Simulation summary

- SrB2SiS6 in P1: r2SCAN meta-GGA volume 18.7 Å³ per atom
- Cu3PSe4 (copper selenophosphate) in P-43m: SCAN density of states within about 0.2 eV of the Fermi level 0.306 states/eV per atom
- Ca2AuAs in Fm-3m: MS0 volume 23.8 Å³ per atom
- CoCu3Al2 in Cmmm: GGA-PBEsol bulk modulus 156 GPa
- Ba2V3O9 in P21, +1.5% uniaxial deformation along [001]: PET-OMat-S (machine-learned potential) (remark: without LO-TO splitting) highest zone-center phonon 886 cm⁻¹
- Cd2SnS2Te in P3m1: PET-MAD-S 1.6 (machine-learned potential) elastic constant C44 19.95 GPa, Poisson's ratio (Hill average) 0.346, longitudinal speed of sound in a polycrystal 3.627 km/s, transverse speed of sound in a polycrystal 1.760 km/s, elastic Debye temperature 203.9 K
- Pt4Pd6LiCu in I4/mmm: HSE06 hybrid DFT volume 14.4 Å³ per atom
- wurtzite-derived Zn2PN3, -2% uniaxial deformation along [100]: r2SCAN meta-GGA static dielectric constant 10.2
- CoPt2Cu in Pmmm: DFT-LDA density of states within about 0.2 eV of the Fermi level 0.944 states/eV per atom, mean Fermi velocity 3.331 10⁵ m/s, spin polarisation near the Fermi level -49.85 %, largest spin moment on one atom 1.813 μB
- Ga4SnSb2S in I-42m, in the unit cell of Ga4SnSb2Se: r2SCAN meta-GGA (remark: doubtful: the gap is so narrow that the bands may be crossed or inverted) theoretical band gap 0.14 eV
- MgLa2HfO6 in R3: r2SCAN meta-GGA (remark: doubtful) formation energy -3.62 eV per atom
- Ta2W4Ti in R-3m: PET-OMat-S (machine-learned potential) shear modulus (Hill average) 64.68 GPa, Young's modulus (Hill average) 177.3 GPa, elastic constant C11 310.7 GPa, elastic constant C12 185.7 GPa, elastic constant C13 188.1 GPa, elastic constant C33 314.8 GPa
- chromatite (calcium chromate(VI)), at 5 GPa: revTPSS theoretical band gap 2.29 eV
- SrTiF6 (strontium fluorotitanate) in R-3m, (0001) biaxial strain, ε_∥ = -2.25%, ε_⊥ = 0: SOGGA energy relative to the unstrained cell 8.664 meV/atom, mean in-plane stress, positive in tension -4.303 GPa
- Au4Sn2Se3STe2 in P1, on the lattice of Ag4Sn2Se3STe2: r2SCAN0 theoretical smallest direct gap 2.436 eV
- CaAuAs in P63mc: DFT-LDA (remark: without LO-TO splitting) highest zone-center phonon 232 cm⁻¹